Calculated properties

Q: What does GGA-PBE give for Na4SiS4 (P42/nmc)?
A: The density is 2.05 g/cm³, the energy above competing phases is -39 meV/atom and the cohesive energy is 3.43 eV/atom.

Task: estimate the r2SCAN+rVV10 result for Li4AgBiS4 (R-3m).
Answer: density 4.25 g/cm³, energy above competing phases 57 meV/atom and cohesive energy 3.44 eV/atom

Task: estimate the r²SCAN result for ReNi₂Ir (Pmmn).
Answer: density 16.55 g/cm³, cohesive energy 6.02 eV/atom and states at Fermi level 0.97 per eV per atom

Task: estimate the r²SCAN result for La₂YZr₂Si₄ (Pc).
Answer: density 5.32 g/cm³, cohesive energy 5.51 eV/atom and states at Fermi level 0.71 per eV per atom

Q: What does r2SCAN+rVV10 give for TaF₅ (tantalum(V) fluoride) (I4/m)?
A: The density is 5.80 g/cm³ and the cohesive energy is 5.55 eV/atom.
When TaF5 (C2/m) is measured, the density is 5 g/cm³.

Q: What does r2SCAN+U give for BaMo2O4 (P2/c)?
A: The density is 6.02 g/cm³.

Q: What does r2SCAN+U give for LiCoFeF6 (P42nm)?
A: The density is 3.94 g/cm³ and the energy above competing phases is -13 meV/atom.

Q: What does r²SCAN give for Ba₃TaVO₈ (P-3)?
A: The density is 6.15 g/cm³, the energy above competing phases is 11 meV/atom and the cohesive energy is 6.37 eV/atom.

Q: What does GGA-PBE give for Rb₂PbBi₂ (Ibam)?
A: The density is 5.37 g/cm³ and the cohesive energy is 2.11 eV/atom.

Task: estimate the r²SCAN result for BaHgPb (P6₃/mmc).
Answer: density 8.47 g/cm³, cohesive energy 2.41 eV/atom and states at Fermi level 0.07 per eV per atom

Task: estimate the r²SCAN result for Ni₃Be (P4/mmm) (nonmagnetic calculation).
Answer: density 8.07 g/cm³, cohesive energy 4.61 eV/atom and states at Fermi level 1.039 per eV per atom

Q: What does r²SCAN give for CoAsS (cobalt arsenic sulfide) (Pmn2₁)?
A: The density is 6.25 g/cm³, the energy above competing phases is -65 meV/atom and the cohesive energy is 4.00 eV/atom.
Experiment gives CoAsS (cobaltite, Pca21) a density of 6.1 g/cm³ (average for natural mineral samples).

Q: What does r²SCAN give for Cs₂PtAs₂ (Cmcm)?
A: The density is 5.89 g/cm³, the energy above competing phases is -25 meV/atom and the cohesive energy is 3.21 eV/atom.

Q: What does PBE+U give for Mg₃CoO₄ (Pm-3m)?
A: The density is 4.19 g/cm³.

Task: estimate the r2SCAN+rVV10 result for Na₃AlF₆ (trisodium hexafluoroaluminate) (P2₁/c).
Answer: density 3.10 g/cm³, energy above competing phases -35 meV/atom and cohesive energy 4.68 eV/atom
In the lab, it shows a density of 3 g/cm³ (cryolite, specific gravity, rounded).

Task: estimate the r2SCAN+U+rVV10 result for Bi₂MnGaO₆ (Pc).
Answer: density 8.28 g/cm³ and energy above competing phases 44 meV/atom

Task: estimate the r²SCAN result for KCuTi₂S₄ (R-3m).
Answer: density 3.76 g/cm³, energy above competing phases 116 meV/atom, cohesive energy 4.56 eV/atom and states at Fermi level 0.32 per eV per atom

Q: What does r²SCAN give for SrMg₂Pd (Cmcm)?
A: The density is 3.97 g/cm³, the energy above competing phases is -17 meV/atom, the cohesive energy is 2.77 eV/atom and the states at Fermi level is 0.60 per eV per atom.

Task: estimate the r2SCAN+U result for Li2Ni3GeO6 (P2/m).
Answer: density 5.50 g/cm³

Q: What does GGA-PBE give for Dy₂PtAu₃In₂ (P-4m2)?
A: The density is 13.24 g/cm³, the energy above competing phases is 30 meV/atom and the states at Fermi level is 0.50 per eV per atom.

Q: What does r2SCAN+rVV10 give for AgVP₂Se₆ (P1)?
A: The density is 4.92 g/cm³, the energy above competing phases is -24 meV/atom and the cohesive energy is 3.52 eV/atom.

Q: What does r2SCAN+U+rVV10 give for TlCrCl₃ (P2₁/c)?
A: The density is 4.88 g/cm³ and the energy above competing phases is -27 meV/atom.

Q: What does GGA-PBE give for LiMn₂F₆ (P2₁/c)?
A: The density is 3.56 g/cm³, the cohesive energy is 4.35 eV/atom and the states at Fermi level is 0.15 per eV per atom.

Q: What does r2SCAN+rVV10 give for Rb2CuSbCl6 (Fm-3m)?
A: The density is 3.54 g/cm³, the energy above competing phases is 19 meV/atom and the cohesive energy is 3.16 eV/atom.

Task: estimate the r2SCAN+rVV10 result for Tl₄Sb₂Te₅ (R-3m).
Answer: density 7.65 g/cm³, cohesive energy 2.73 eV/atom and states at Fermi level 0.026 per eV per atom

Task: estimate the r²SCAN result for AgAsSe₂ (P2/c).
Answer: density 4.89 g/cm³ and cohesive energy 2.78 eV/atom

Q: What does r²SCAN give for Bi₃ThO₄F₅ (P2₁/m)?
A: The density is 8.31 g/cm³ and the cohesive energy is 4.85 eV/atom.

Task: estimate the r²SCAN result for TiNi₄Si (Cmmm).
Answer: density 7.22 g/cm³, energy above competing phases 135 meV/atom, cohesive energy 5.09 eV/atom and states at Fermi level 0.70 per eV per atom

Q: What does GGA-PBE give for ErScIr4Si4 (P4mm)?
A: The density is 11.09 g/cm³, the energy above competing phases is 24 meV/atom and the states at Fermi level is 0.46 per eV per atom.

Task: estimate the r²SCAN result for Cr₂RhO₄ (Fd-3m).
Answer: density 5.83 g/cm³, energy above competing phases 185 meV/atom and cohesive energy 5.16 eV/atom

Task: estimate the r2SCAN+U result for fenaksite (KNaFeSi₄O₁₀).
Answer: density 2.77 g/cm³ and energy above competing phases -20 meV/atom
Experiment gives it a density of 2.78 g/cm³ (fenaksite, calculated from X-ray cell, natural sample).

Task: estimate the GGA-PBEsol result for Lu₂YFe₃Al₃ (R-3m).
Answer: density 7.56 g/cm³ and states at Fermi level 0.68 per eV per atom